Calculated properties

r²SCAN+rVV10 gives Mo3IrPtAl3 [P3] (P3 order with 50% unlike pairs) a volume of 14.9 Å^3/atom. HSE06 gives AgCs2GeBr5Cl [I4mm] a volume of 32.1 Å^3/atom.